DFT (r2SCAN) gives Li2NbH7 (space group I4/mmm) a calculated density of 2.20 g/cm3, a decomposition energy ΔE_d (compound minus competing phases) of 47 meV per atom and a cohesive energy of 2.82 eV per atom.
DFT (r2SCAN) gives Fe2ZrSb (space group Fm-3m) a magnetic moment per atom of 0.00 Bohr magnetons per atom.
hybrid DFT (HSE06) predicts that cubic Cu2S has a computed electronic band gap of 0.37 eV. Experimentally, Cu2S (P21/c) has a band gap of 1.2 eV (indirect).
DFT (r2SCAN) gives Ni3PtO6 (space group R3) a mean atomic volume of 9.7 Å3/atom.
DFT-PBE gives CrMnSb2 (space group Pmma) a magnetic moment per atom of 0.82 Bohr magnetons per atom.
DFT (r2SCAN) gives α-cristobalite AlPO4 a formation energy of -2.85 eV per atom. As measured, AlPO4 (berlinite, P3121) has a formation enthalpy of -1733.4 kJ/mol (298.15 K).
DFT-PBE predicts that CoRhIn2 (space group P4/mmm) has a largest site-resolved magnetic moment of 0.85 μ_B, a magnetisation μ_0M of 0.00 T, an absolute spin polarisation at the Fermi level of 0.0 % and an energy of the lowest non-ferromagnetic order relative to the ferromagnetic state of -5 meV per magnetic atom.
r²SCANh predicts that PbFCl-type EuOCl has a magnetic moment per atom of 2.00 Bohr magnetons per atom.